Computed values

Compound  System  Method  Remark  Result
amorphous InGaZnO4 (cooled at 270 K/ps)  Ga atom (bonded to 4 O; 2.58 Å from the defect) at interstitial H (charge +1; as a hydroxyl; nearest metals Ga at 2.4 Å, Zn at 2.6 Å, Ga at 2.6 Å, In at 2.7 Å and In at 2.7 Å)  LAK on r²SCAN geometries  such values missed their lab check; a learned potential made the glass  ⁷¹Ga QCC (C_Q) 19.4 MHz
amorphous Ga₂O₃  Ga atom (bonded to 5 O; 3.40 Å from the defect) at interstitial H (charge -1; as a hydroxyl; nearest metals Ga at 2.4 Å, Ga at 2.4 Å, Ga at 2.8 Å, Ga at 3.2 Å and Ga at 3.4 Å)  HSE06 on r²SCAN geometries  such values missed their lab check; a learned potential made the glass; metals trap two of the electrons, and in HSE06 such forms are almost never as stable as charge +1; includes a lasting rearrangement of the glass  ⁷¹Ga QCC (C_Q) -24.2 MHz
amorphous multicomponent oxide with In, Ga and Zn cations in a mole ratio of 1:3:2  Ga atom (neighbours O at 1.80, 1.83 and 1.88 Å; H at 1.63 Å; nearest metal Ga at 3.05 Å; 1.63 Å from the defect) at an O vacancy holding two H (charge 0; as two H on metals; the missing O was bonded to 2 Ga and 1 Zn; nearest metals Ga at 1.9 Å, Ga at 2.0 Å, Zn at 2.2 Å, Ga at 3.1 Å and Ga at 3.2 Å)  HSE06 on r²SCAN geometries  such values missed their lab check; a learned potential made the glass  ⁷¹Ga QCC (C_Q) 25.2 MHz; asymmetry parameter of the nuclear quadrupole interaction 0.37
amorphous multicomponent oxide with In, Ga and Zn cations in a mole ratio of 2:2:1  Ga atom (bonded to 4 O; 3.28 Å from the defect) at interstitial H (charge +1; as a hydroxyl; nearest metals Ga at 2.2 Å, Ga at 2.5 Å, Ga at 2.7 Å, In at 2.8 Å and Ga at 3.3 Å)  LAK on r²SCAN geometries  such values missed their lab check; a learned potential made the glass  ⁷¹Ga QCC (C_Q) -12.4 MHz